Simulation summary

With DFT-r2SCAN, we obtain for the tetragonal YbMo2Al4(101) surface in I4/mmm (terminated by 2 Al, with Mo beneath) an E_surf of 1.90 J/m^2. Calculations on the triclinic Gd3NbO7(102) surface in P-1 (O-terminated, with O and O beneath) with DFT-r2SCAN yield an E_surf of 0.87 J/m^2. Calculations on the hexagonal GdNiP(10-10) surface in P6_3/mmc (terminated by 0.5 Gd (out of 2 Gd), with Ni (out of NiP), P (out of NiP), 1.5 Gd (out of 2 Gd) and NiP beneath) with DFT-r2SCAN yield an E_surf of 1.85 J/m^2. Calculations on the monoclinic Bi2Te2O7(001) surface in C2/m (terminated by a half-occupied layer of O, with Te beneath) with DFT-r2SCAN yield an E_surf of 0.37 J/m^2. Calculations on the (105) surface of Ca5Se4S in Immm (ending in Ca5Se4S over Ca5Se4S) with r²SCAN+rVV10 yield an E_surf of 0.57 J/m^2. With DFT-r2SCAN, we obtain for the monoclinic RbNaLi6Si2O8(100) surface in C2/m (Rb-terminated, with 2 O beneath) an E_surf of 0.66 J/m^2. With DFT-r2SCAN, we obtain for the tetragonal ThIr2Si2(100) surface in P4/nmm (ThIr2Si2-terminated, with ThIr2Si2 beneath) an E_surf of 1.81 J/m^2. With DFT-r2SCAN, we obtain for the CuAu-type MgIn(100) surface (terminated by a half-occupied layer of Mg, with In beneath) an E_surf of 0.65 J/m^2. Calculations on the alpha-beryllium dibromide(110) surface (Br-terminated, with Br and 2 Be beneath) with r²SCAN+rVV10 yield an E_surf of 0.10 J/m^2. Calculations on the (101) surface of SrIrIn4 in Pmma (ending in half a plane of In over Sr) with DFT-r2SCAN yield an E_surf of 0.89 J/m^2. Calculations on the orthorhombic La6Si7Br3(010) surface in Pmmn (La-terminated, with Br beneath) with DFT-r2SCAN yield an E_surf of 0.89 J/m^2. With DFT-r2SCAN, we obtain for the orthorhombic Ti6NbZn5(010) surface in Cmmm (Ti2Zn2-terminated, with Ti2NbZn beneath) an E_surf of 1.76 J/m^2.